Computed values

Compound & Theory & Remark & Result & measured \\
\hline
hexagonal close-packed Lu(10-10) deposited on orthorhombic Sn$_{2}$S$_{3}$(001) & r²SCAN+rVV10 & - & shortest distance across 2.53 Å; interface dipole -0.83 eV & - \\
tetragonal Ta$_{2}$Se(001) deposited on orthorhombic ZnSb(010) & r²SCAN+rVV10 & - & shortest distance across 3.40 Å; interface dipole -0.34 eV & - \\
crystalline Ta on amorphous ZrO2 with 7 O/nm² between them & DFT (r2SCAN) & a learned potential made the glass; this method failed its lab check & effective work function 3.781 eV & - \\
cubic Ge(110) deposited on cubic ZnSe(110) & hybrid DFT (HSE06) & this method missed its lab check & conduction offset (film less substrate) -0.09 eV & the interface of Ge with ZnSe: conduction band offset = 0.51 eV (in size, average value, amorphous and crystalline Ge, photoemission) \\
I4/mmm Mn2Au(001) on Pnnm OsSb2(101) & r²SCAN+rVV10 & - & shortest distance across 2.55 Å; interface dipole -0.96 eV & - \\
ScGa$_{2}$/CdS(000-1) & DFT (r2SCAN) & - & interface energy -0.38 J/m² & - \\
hexagonal Nb$_{2}$GaC(10-10)/cubic CdTe(110) contact & r²SCAN+rVV10 with HSE06 band edges & this method failed a lab check: a barrier's change between two metals on one substrate & electron barrier 0.03 eV; hole barrier 1.26 eV & - \\
rhombohedral NaTlO$_{2}$(10-11) deposited on hexagonal AlN(10-10) & r²SCAN+rVV10 with HSE06 band edges & - & valence offset (film less substrate) -0.27 eV; conduction offset (film less substrate) -4.09 eV & - \\
ZrSi/CdS(10-10) & DFT (r2SCAN) & - & interface energy -0.07 J/m² & - \\
P63/mmc Zr(0001) on P-3m1 Ge2Sb2Te5(0001) & r²SCAN+rVV10 with HSE06 band edges & this method failed a lab check: a barrier's change between two metals on one substrate & electron barrier 0.03 eV; hole barrier 0.30 eV & - \\
Ge/AlP0.75Sb0.25 on GaAs(110) & HSE06 + spin-orbit coupling & - & hole barrier from the first layer into the second 1.045 eV; calculated first layer's gap 0.711 eV; calculated second layer's gap 1.540 eV & - \\
cubic LaPd$_{3}$(110) deposited on cubic ZnS(110) & r²SCAN+rVV10 & - & shortest distance across 2.34 Å; interface dipole -0.73 eV & - \\
CaAg/GaAs(100) & r²SCAN with HSE06 band edges & this method failed its lab check & electron barrier 0.30 eV; hole barrier 0.93 eV & - \\
cubic Ge(110) deposited on cubic Si(110), fit 3 & r²SCAN+rVV10 with dielectric-dependent hybrid r²SCAN band edges & - & valence offset (film less substrate) 0.84 eV & the interface of Si with Ge: valence band offset = 0.83 eV (Ge's edge is the higher, (100) face, pseudomorphic, strained Ge on Si substrate, X-ray photoelectron spectroscopy) \\
Au(111)/LaAlO$_{3}$(10−10) (rhombohedral perovskite structure) & r²SCAN+rVV10 with HSE06 band edges & - & electron barrier 2.43 eV & - \\
cubic antiperovskite K$_{3}$OI(100) deposited on hexagonal GaN(11-20) & r²SCAN+rVV10 & - & work of separation 1.69 J/m²; shortest distance across 1.91 Å; interface dipole -3.99 eV & - \\
NaCl-type TbAs(100) deposited on monoclinic Y$_{2}$SiO$_{5}$(10-1) & r²SCAN+rVV10 & - & shortest distance across 2.26 Å; interface dipole 0.96 eV & - \\
ErSi on O-terminated diamond(001) & DFT (r2SCAN) & - & interface energy -3.98 J/m² & - \\
Cd$_{0.3125}$Mg$_{0.6875}$S$_{0.8125}$Se$_{0.1875}$/Hg$_{x}$Mg$_{1-x}$S (x = 0.25) heterojunction, coherently strained to (001)-oriented GaAs & HSE06 + spin-orbit coupling & - & electron barrier from the first layer into the second -0.387 eV; hole barrier from the first layer into the second 0.057 eV; calculated first layer's gap 3.210 eV; calculated second layer's gap 2.880 eV & - \\
cubic CuCl(110) deposited on cubic BeSe(110) & r²SCAN+rVV10 & this method missed its lab check & valence offset (film less substrate) 0.72 eV; conduction offset (film less substrate) -1.33 eV & - \\
a-Si$_{0.6}$Sr$_{0.4}$O$_{0.97}$N$_{0.42}$ on 4H-SiC & r²SCAN with hybrid band edges & a learned potential made the glass & hole barrier 1.296 eV & - \\
Zr(0001)/Ti$_{2}$N(111) (anti-rutile structure) & r²SCAN+rVV10 & - & work of separation 3.57 J/m²; work of adhesion (at most twice the metal's surface energy) 3.57 J/m²; contact angle 34 degrees; spacing 1.19 Å & - \\
Ag(001)/Mg$_{2}$SiO$_{4}$(100) (olivine structure) & r²SCAN+rVV10 & - & spacing 2.12 Å & - \\
F-43m GaSb(100) on F-43m InAs(100), fit 3 & r²SCAN+rVV10 & this method missed its lab check & conduction offset (film less substrate) 0.87 eV & the interface of GaSb with InAs: conduction band offset = 0.92 eV (in size) \\